Computed values

We ran time-dependent r2SCAN on Ir4Cu in R-3m, #166 and found that its energy of the dominant peak in the electron energy-loss spectrum from time-dependent DFT is 33.7 eV.
When Th4CHS in Imma, #74 is calculated with time-dependent r2SCAN, the energy of the dominant peak in the electron energy-loss spectrum from time-dependent DFT is 29.2 eV.